Computed values

substrate-free 1L-GaS with one adsorbed H atom
functional: HSE06
q at E_F = E_VBM + E_g/2: 1 e
upper limit of the stable charge-state range: 1 e
lowest stable charge state: -1 e

Ge(111) with a monolayer of H (one on each outermost Ge atom), etch step (*Ge)3GeF + H2O(g) → (*Ge)2GeF(OH) + *GeH (H2O breaking the Ge-Ge back bond), 1.25 nm² cell
functional: transition-state theory on r2SCAN+rVV10
remark: this method missed its lab check on barriers
log₁₀ of the barrier-crossing rate (s⁻¹ per free site) from the gas phase at 25 °C and 1 Torr: -23.0
log₁₀ of the barrier-crossing rate (s⁻¹ per free site) from the gas phase at 250 °C and 1 Torr: -12.2
log₁₀ of the barrier-crossing rate (s⁻¹ per free site) from the gas phase at 600 °C and 1 Torr: -6.2
log₁₀[k(25 °C)/s⁻¹] for reaction from the adsorbed complex: -18.5
log₁₀[k(250 °C)/s⁻¹] for reaction from the adsorbed complex: -6.0
log₁₀[k(600 °C)/s⁻¹] for reaction from the adsorbed complex: 0.7

Co(CH₃N(CH₂)CH₂CH₂N(CH₃)CH₃)* → Co* + CH₃N(CH₂)CH₂CH₂N(CH₃)CH₃* on the Si-terminated CoSi₂(111) surface
functional: harmonic transition-state theory on r2SCAN+rVV10//rev-vdW-DF2
remark: the same calculation in rev-vdW-DF2 missed its lab check on barriers
log10(k_f/s⁻¹) at 200 °C: 4.4
log10(k_f/s⁻¹) at 300 °C: 5.9
log10(k_f/s⁻¹) at 400 °C: 7.0
base-10 logarithm of the per-site reverse rate constant in s⁻¹ at 300 °C and unit coverages: 6.6

P–Ir pair (neutral atoms, isolated), lowest electronic state found, head-on collision, by centre-of-mass energy
functional: scalar-relativistic Hartree-Fock
remark: not checked against measurements
r_min at 1000 eV: 0.581 Å
r_min at 3000 eV: 0.4085 Å

near-interface Si dangling bond (back bonds: 2 Si, 1 O) in SiO₂ on Si(001), 1.2 Å into the Si from interface 1, total charge 0, reaction: Si• + H2S → Si-SH + H
functional: HSE06 + transition-state theory with a kT/h prefactor
remark: one path at one site in one model; the bonds that change differ from those named; the released atom ends up bonded, not free; not checked against measurements
decadic logarithm of the ZPVE-corrected rate constant of the reverse reaction in s⁻¹ at 125 °C: 1.6
decadic logarithm of the ZPVE-corrected rate constant of the reverse reaction in s⁻¹ at 400 °C: 6.4

the reaction CCHCC* → CHC* + C2* on Si-terminated PtSi(011) (axes b < a < c)
functional: harmonic transition-state theory on optB88-vdW//rev-vdW-DF2
remark: the same calculation in rev-vdW-DF2 missed its lab check on barriers
log10(k_f/s⁻¹) at 200 °C: -7.9
log10(k_f/s⁻¹) at 300 °C: -4.2
log10(k_f/s⁻¹) at 400 °C: -1.5
base-10 logarithm of the per-site reverse rate constant in s⁻¹ at 300 °C and unit coverages: 5.7

unsupported ultrathin film of rutile-phase TiO₂ (P42/mnm) consisting of 6 cation planes parallel to (101), at +2% biaxial strain, bare
functional: one-shot HSE06 on r2SCAN+rVV10 orbitals and geometries
remark: not checked against measurements; these methods wrongly put other TiO2 phases below rutile
energy relative to the bulk rutile (P42/mnm) phase without strain: 313.3 meV per cation
energy of the equally strained crystal that it was cut from relative to the bulk rutile (P42/mnm) phase without strain: 34.0 meV per cation

the reaction Ti(NH2)Cl4* + H* → Ti(NH2)Cl3* + HCl* on N/Ti-terminated TiN(100)
functional: harmonic transition-state theory on optB88-vdW//rev-vdW-DF2
remark: the same calculation in rev-vdW-DF2 missed its lab check on barriers; only an estimate, as no saddle converged; a reactant or product has no intact minimum
log10 of the forward rate constant in s⁻¹ at 200 °C, per site at unit coverages: -4.4
log10 of the forward rate constant in s⁻¹ at 300 °C, per site at unit coverages: -1.2
log10 of the forward rate constant in s⁻¹ at 400 °C, per site at unit coverages: 1.0

MoO(OH)Cl₂(ads) → MoOCl₂(ads) + OH(ads) on Mo(110)
functional: harmonic transition-state theory on r2SCAN+rVV10//rev-vdW-DF2
remark: the same calculation in rev-vdW-DF2 missed its lab check on barriers; the saddle has no imaginary mode on a rigid slab; further bonds break past the saddle
log10(k_f/s⁻¹) at 200 °C: 7.0
log10(k_f/s⁻¹) at 300 °C: 8.0
log10(k_f/s⁻¹) at 400 °C: 8.8
base-10 logarithm of the per-site reverse rate constant in s⁻¹ at 300 °C and unit coverages: 5.9

borophosphosilicate glass with three B and two P to 14 Si (modelled as Si28B6P4O75), reaction P=O + NH3 → P(NH2)-OH of one molecule with one P=O bond, at one 1.45 Å bond picked as typical, with the attacked P bonded to O at 1.45, O at 1.57, O at 1.57 and O at 1.60 Å, and the double bond's O to 1 P
functional: PBE0-D3(BJ) on r2SCAN+rVV10 geometries
remark: the glass is a bond-switching model
calculated HOMO–LUMO gap at Γ of the initial molecule-free cell: 7.77 eV
calculated Γ-point band gap of the supercell in the pre-reaction complex: 7.64 eV
calculated transition-state band gap at Γ: 6.87 eV
calculated Γ-point band gap of the product supercell: 6.88 eV

P-doped Ge (Fd-3m, 8.1×10²⁰ cm⁻³, 1.85 at.% substitutional P), periodic array of neutral dopants, at the undoped r2SCAN lattice, no spin-orbit coupling, conduction band edge taken at L
functional: HSE06 on r2SCAN geometries
remark: not checked against measurements
doping-induced valence band edge shift (aligned at the host cores): -0.075 eV
Bloch spectral weight of the VB edge: 98 %
P contribution to the valence band maximum: 1.2 %
ΔE_CBM (doped minus undoped, host cores aligned): -0.176 eV
spectral weight retained by the conduction band edge: 89 %
atom-projected weight of P at the conduction band edge E_C: 6.0 %

reaction tmm* → CH2C(CH)CH2* + H* on N-terminated ε-TaN(10-11), tmm: trimethylenemethane
functional: RPBE//rev-vdW-DF2
remark: not checked against measurements
ΔE_rxn (species adsorbed separately): -0.18 eV

fluorine incorporated in place of oxygen in a low-density amorphous InGaZnO₄ network (mass density 4.75 g/cm³), at an O site originally bonded to Ga at 1.83 Å, In at 2.10 Å, In at 2.21 Å, Fermi level at the conduction band minimum, against ½F2 and ½O2
functional: HSE06 (relaxed in HSE06)
remark: a learned potential made the glass; not checked against measurements; one site in one model; includes a lasting rearrangement of the glass
defect formation energy, q = -1: -0.05 eV

interstitial C at the Σ3 (111)[11̄0] STGB in CsCl-structured RuAl, 6.49 solute atoms per nm²
functional: LAK + Landauer transport
remark: the same calculation in r2SCAN missed its lab check on pure metals' clean boundaries; the solute hardly binds there; the solute's site lies off the boundary plane; the solute changed the boundary's structure; may not be converged
change in specific resistance relative to the clean grain boundary: 0.65 fΩ m²
RA product: 2.17 fΩ m²
mean electron reflection probability: 75.1 %
G/A (Landauer): 0.3454 ×10¹⁵ S/m²

an isolated pair of neutral Cl and Pd atoms, lowest electronic state found, spin-unrestricted
functional: scalar-relativistic r2SCAN
net number of unpaired spins at a separation of 0.25 Å: 1
net number of unpaired spins at a separation of 0.3 Å: 3
net number of unpaired spins at a separation of 0.35 Å: 1
net number of unpaired spins at a separation of 0.4 Å: 1
net number of unpaired spins at a separation of 0.45 Å: 1
net number of unpaired spins at a separation of 0.5 Å: 1

the gas-phase dissociation SiMe2(OMe)2 → SiMe(OMe)2 + CH3
functional: r2SCAN-D4//ωB97X-D3(BJ)
remark: not checked against measurements
D_0: 3.75 eV

3C-SiC, C-site Bi (BiC), charge +1
functional: HSE06 (partly with r2SCAN force constants) + T-matrix
remark: not checked against measurements; the defect's scattering is probably a little low; a weak resonance can come from the cell's size
phonon-scattering resonance frequency f_res: 3.1 THz

gas-phase reaction AlMeCl2(NHMe2) → AlMeCl2 + HNMe2
functional: a collision-limit estimate on ωB97M-V//PBE0-D3(BJ)
remark: not checked against measurements
log10(k∞,max/s⁻¹) at 200 °C: 1.5
log10(k∞,max/s⁻¹) at 300 °C: 4.5
log10(k∞,max/s⁻¹) at 400 °C: 6.5

aqueous conversion of [Ru(SO4)(OH)(H2O)4] (octahedral, doublet, ligand bound by 1 sulfuryl O) to [Ru(SO4)(OH)(H2O)3] (octahedral, doublet, ligand bound by 2 sulfuryl O), balanced by liquid water; ligand, in any protonation state: sulfate
functional: r2SCAN-D4/SMD//B3LYP-D4 with no outer waters
remark: not checked against measurements
standard Gibbs free energy change at 25 °C: 15.1 kJ/mol

BN in P6₃mc, No. 186, I1 stacking fault on (0001)
functional: r2SCAN
remark: not checked against measurements
fault energy per unit area: -126 mJ/m²
unrelaxed fault energy: -119 mJ/m²

Si(100)-(2×1), with one Cl on each dimer atom, reacted N2O (split into N2 (with no bond to the surface) and O (on Si)), coverage 0.85 per nm²
functional: r2SCAN on r2SCAN+rVV10 geometries
remark: other products may be lower
ΔE_vac (adsorbate-covered minus adsorbate-free surface): -0.01 eV

amorphous oxide with a metal composition of In:Ga:Zn = 4:2:3, O atom (bonded to 1 In, 1 Ga and 1 Zn; to 1 In and 2 Ga without the defect; 1.88 Å from the defect) at an O vacancy (charge +2; the missing O was bonded to 2 In, 1 Ga and 1 Zn; nearest metals Ga at 2.0 Å, In at 2.1 Å, In at 2.5 Å, Zn at 2.6 Å and Zn at 3.2 Å)
functional: r2SCAN
remark: such values missed their lab check; a learned potential made the glass; the sign means little, as η is near 1
¹⁷O quadrupolar coupling constant C_Q: 4.04 MHz
electric field gradient asymmetry parameter: 0.94

formation of Zn(CH₂)(CH₃) and CH₄ from Zn(CH₃)₂ and CH₃ via gas-phase abstraction
functional: ωB97M-V//ωB97X-D3(BJ)
enthalpy change from reactants to products at 298 K: -19.5 kJ/mol
free enthalpy of reaction Δ_rG at 100 °C and 1 bar: -18.9 kJ/mol
free enthalpy of reaction Δ_rG at 200 °C and 1 bar: -18.6 kJ/mol
free enthalpy of reaction Δ_rG at 300 °C and 1 bar: -18.2 kJ/mol
free enthalpy of reaction Δ_rG at 400 °C and 1 bar: -17.7 kJ/mol

amorphous In-Ga mixed oxide with a molar In-to-Ga ratio of 1:2, In atom (neighbours O at 2.08, 2.17, 2.18, 2.25, 2.27 and 2.36 Å; nearest metal Ga at 3.17 Å), defect-free, quenched sample 1
functional: r2SCAN
remark: not checked against measurements; a learned potential made the glass
initial-state In 1s core-level binding energy shift relative to the In average in the defect-free film: 0.33 eV